First-principles data

Crystal & Space group & Case & Method & Result \\
\hline
rhombohedral Ca3SrBa2As6 & #155 & - & DFT-PBEsol & highest phonon frequency at q = 0 for the cell used in the calculation 228.2 cm-1; alloy formation enthalpy from the P-6m2 parent compounds BaCaAs2 and SrCaAs2 6.077 meV per atom; G_VRH 25.12 GPa; Young's modulus E in the Hill approximation 63.22 GPa; ν_VRH 0.259; longitudinal wave velocity of the polycrystalline aggregate 4.202 km/s \\
stannite SnCoAg2S4 & - & -1.6% biaxial strain in the (100) plane & DFT (r2SCAN) & highest phonon frequency at q = 0 for the cell used in the calculation 342.6 cm-1; maximum site-projected spin moment 2.362 μB; strain-induced change in total energy 1.798 meV per atom; direction-averaged in-plane stress σip (positive for tension) -0.806 GPa \\
Hf2TaNb5S12 & P1 & - & hybrid DFT (HSE06) & highest phonon frequency at q = 0 for the cell used in the calculation 432.0 cm-1 \\
hexagonal ZnCa2Te3 & #182 & - & AM05 & highest phonon frequency at q = 0 for the cell used in the calculation 249.8 cm-1 \\
orthorhombic Cu2Co2NiTa & #44 & - & EAM (force field) & highest phonon frequency at q = 0 for the cell used in the calculation 444.8 cm-1; alloy formation enthalpy from the F-43m parent compounds TaNiCu4 and TaNiCo4 9.820 meV per atom \\
tetragonal ZrTiSb & #139 & - & PET-OMat-S (machine-learned potential) & highest phonon frequency at q = 0 for the cell used in the calculation 247.2 cm-1 \\
orthorhombic MnTe & #36 & +1.6% uniaxial strain along [100] & MACE-MPA-0 (machine-learned potential) & highest phonon frequency at q = 0 for the cell used in the calculation 171.3 cm-1 \\
monoclinic MoSrO4 & #11 & - & DFT (r2SCAN) & highest phonon frequency at q = 0 for the cell used in the calculation 923.7 cm-1 \\
triclinic H2InBr5 & #1 & - & rVV10 & highest phonon frequency at q = 0 for the cell used in the calculation 2219 cm-1 \\
hexagonal Zr2SrBaO6 & #187 & - & hybrid DFT (HSE06) & highest phonon frequency at q = 0 for the cell used in the calculation 861.3 cm-1 \\
monoclinic Al2AgLiTe2Se2 & #5 & - & hybrid DFT (HSE06) & highest phonon frequency at q = 0 for the cell used in the calculation 391.7 cm-1; alloy formation enthalpy from the I-42m parent compounds LiAgAl2Se4 and LiAgAl2Te4 7.546 meV per atom \\
orthorhombic TiCa4SiO8 & #65 & - & MACE-MPA-0 (machine-learned potential) & highest phonon frequency at q = 0 for the cell used in the calculation 852.2 cm-1 \\